Computed values

HSE06+D3 predicts that HoIn7Sb24S48 (No. 8) has a formation energy of -0.34 eV per atom.
r2SCAN gives ScZr11 (No. 191) a magnetic moment of 0.00 μB per atom.
HSEsol predicts that Mg2CdO3 (No. 164) has a calculated band gap of 3.76 eV.
Experiment gives TmCuAl (P-62m) a saturation moment per atom of 1.57 μB (Fe2P type, printed per rare-earth atom). r2SCAN gives TmCuAl (P-62m) (remark: 4f moments left out) a magnetic moment of 0.00 μB per atom.
r²SCAN+rVV10 predicts that the (100) surface of orthorhombic calcium zirconium oxide (No. 62) has a surface energy of 1.58 J/m².
r2SCAN gives Pd5Al6 (No. 71) a magnetic moment of 0.00 μB per atom.
r2SCAN predicts that HfTi3Ru4 (No. 166) has a formation energy of -0.82 eV per atom.
r²SCAN, without spin-orbit coupling, over all directions gives MgZn3Se4 (P-43m) an electron effective mass of 0.16 electron masses.